DFT results

| Crystal | Symmetry | Case | Method | Result |
|---|---|---|---|---|
| YCBr | C2/m, monoclinic | - | optB86b-vdW | density of states N(E) averaged over approximately E_F ± 0.2 eV 0.275 states/eV per atom |
| zinc cadmium mercury sulfide ZnCdHg8S10 | C222, orthorhombic | - | PET-MAD-S 1.6+D3(BJ) (machine-learned potential) | formation energy from the elements -0.40 eV/atom |
| ordered Sc0.8In0.2N | C2/m, monoclinic | V_{N}^{0} defect (next to 2 In and 4 Sc), 30 atoms per supercell | PBE | average displacement of first-nearest-neighbor atoms away from the defect site 0.050 Å; displacement d_max of the most displaced host atom 0.139 Å |
| GdPt2Sn intermetallic | P63/mmc, hexagonal | - | r2SCAN+rVV10 | density of states N(E) averaged over approximately E_F ± 0.4 eV 0.401 states/eV per atom; spin polarization around the Fermi energy -11.44 %; largest on-site spin moment 6.833 μB |